Calculated properties

| crystal | case | theory | remark | O 1s core ionization energy (vacuum-level reference, calibrated using one measured peak) [eV] | O 1s relative binding energy (substrate line set to zero) [eV] | initial-state contribution to the O 1s core-level shift relative to the substrate peak [eV] | final-state contribution to the O 1s core-level shift relative to the substrate peak [eV] |
|---|---|---|---|---|---|---|---|
| α-cristobalite SiO2(101) with 4.9 Si-H per nm² | surface O atom (bonded to 2 Si; 0.4 Å below the surface's top heavy atom; one of 16 alike) | r²SCAN ΔSCF on r²SCAN+rVV10 geometries | its lab check passed, but had no case like this | 537.79 | 0.06 | 0.00 | 0.06 |